First-principles data

| Compound | Symmetry | Case | Functional | Remark | E_form [eV] |
|---|---|---|---|---|---|
| Pd3Au12In | #123 | neutral Au interstitial, pure-element reservoirs, 32-atom supercell | PET-OMAD-S (machine-learned potential) | - | 3.88 |
| Cd3Hg2Zn3S8 | P3m1 | neutral Zn-on-Hg antisite (site 2 of 2), 48-atom cell, from the pure elements | SevenNet-0 (machine-learned potential) | - | -1.42 |
| Ca2Pt4CuGe3 | #115 | neutral Ca-site vacancy, pure-element reservoirs, 30-atom supercell | DFT-HSE06 | doubtful: it includes the strain energy of another functional's geometry | 3.48 |
| Ca2MgRuO6 | C2/m | neutral Mg-on-Ru antisite, 40-atom cell, from the pure elements | DFT-r2SCAN | - | 2.29 |
| V2AgO6 | #2 | neutral vanadium-on-Ag antisite defect, pure-element reservoirs, 36-atom supercell | DFT-r2SCAN | doubtful: it includes the strain energy of another functional's geometry | -6.88 |
| Mg5PdZn2 | #69 | neutral Mg-site vacancy (6-fold site), pure-element reservoirs, 32-atom supercell | DFT-HSE06 | doubtful: it includes the strain energy of another functional's geometry | 0.35 |
| Sr3Pd4Sb4 | Immm | neutral Sr interstitial, 33-atom cell, from the pure elements | DFT-r2SCAN | - | 1.17 |
| TaNb2Mo2Si10 | Fmmm | neutral Si vacancy (next to 2 Mo, 5 Si and 3 Ta), 45-atom cell, from the pure elements | DFT-PBEsol | - | 3.44 |
| BaCa2LaNi | #123 | neutral Ca-on-La antisite defect, pure-element reservoirs, 30-atom supercell | DFT-r2SCAN | - | 0.33 |
| Ta2NbCN2 | #8 | neutral Ta-site vacancy (site 3 of 4), pure-element reservoirs, 36-atom supercell | r²SCAN+SOC | doubtful: it includes the strain energy of another functional's geometry | 3.89 |
| Cd2Hg2SSe3 | #160 | neutral Se-site vacancy (next to 1 Cd and 3 Hg), pure-element reservoirs, 32-atom supercell | DFT (LDA) | doubtful: it includes the strain energy of another functional's geometry | 2.86 |
| YCo4Ni8 | #12 | neutral Ni-site vacancy (14-fold site), pure-element reservoirs, 26-atom supercell | DFT-r2SCAN | - | 1.48 |